r2SCAN run on Ba2AuIn2 in Amm2 finished: per-atom electron population of the occupied In(5p) states = 2.6, band center ε_5p − EF of occupied In states = -1.46 eV
r2SCAN run on Ti9Zn2Ga in P4/mmm finished: shortest Ti–Ga bond length = 2.83 Å, minimum Ti–Ti interatomic distance = 2.83 Å, shortest Ti–Zn bond length = 2.83 Å
HSE06 run on TlTaSBr4 in C2 finished: calculated band gap = 2.83 eV
r2SCAN run on ZrCuSn in P6_3/mmc finished: wavelength of the dip in R(λ) = 430 nm, R_min at the reflectivity dip = 42 %
r2SCAN run on MnPt5Zn4 in P4/mmm finished: logarithmic volume derivative of the magnetic moment = 0.41, bulk modulus = 193 GPa
r2SCAN+U+rVV10 run on NaTl3MnCl6 in R-3c finished: shortest Mn–Cl bond length = 2.55 Å, shortest Na–Cl bond length = 2.80 Å, shortest Tl–Cl bond length = 3.22 Å
r2SCAN+rVV10 run on Ca3SnI8 in R-3m finished: per-atom electron population of the occupied Sn(5s) states = 2.0, Sn 5s-band center vs. VBM (occupied states) = -5.26 eV, per-atom electron population of the occupied Sn(5p) states = 1.7, per-atom electron population of the occupied I(5p) states = 5.6, I 5p-band center vs. VBM (occupied states) = -1.98 eV
r2SCAN run on RaCa6O(PO4)4 in R-3m finished: ΔE(VB1–VB2) = 0.00 eV
r2SCAN run on BiIn2UO8 in Cmmm finished: E_f = -2.08 eV atom⁻¹
r2SCAN+rVV10 shifted to the HSE06 gap run on InIBr2 in C2/m finished: n∞ = 2.10, electronic dielectric constant = 4.41, real part of the complex refractive index at 589 nm = 2.19, birefringence Δn at long wavelengths = 0.084, birefringence at a wavelength of 589 nm = 0.106, constringence = 15
r2SCAN+rVV10 run on CdC4N2H4Cl2 in C2/m finished: effective hole mass parallel to b = 1.2 m_0, hole effective mass mh* at 3° from the (001) normal = 1.5 m_0, effective mass of holes at 3° to the a-axis = 8.6 m_0
r2SCAN run on SrCaGa4O8 in Imm2 finished: bulk elastic modulus = 92 GPa